1. CoMg₃₀SrO₃₂ in #123: r2SCAN+U shifted to the HSE06 gap threshold energy for direct absorption of 1 per micrometer 6.08 eV, theoretical absorption onset relative to the band gap 1.61 eV, threshold energy for direct absorption of 10 per micrometer 6.90 eV, direct absorption coefficient at 589 nm 0.00 per μm, ideal solar cell efficiency for a 0.5 μm thick absorber with direct absorption only 0.0 %
2. GaCo₄Fe₃ in #123: DFT (r2SCAN) absorption cross section per particle volume (C_abs/V) for a small sphere immersed in water, 400 to 700 nm 13 μm²/μm³, absorption cross section per particle volume (C_abs/V) for a small sphere immersed in water, 700 to 1350 nm 5.4 μm²/μm³
3. In(HF2)F2 in C2/c: r2SCAN+rVV10 hole effective mass along a 1.3 m_e, effective mass of holes along c* 29 m_e
4. Ga3AsS3 in Cm: r2SCAN shifted to the HSE06 gap RI at 589 nm (vibration direction 25° from a) 2.72, n (λ = 589 nm, E at 34° to c) 2.73, b-axis refractive index at 589 nm 2.75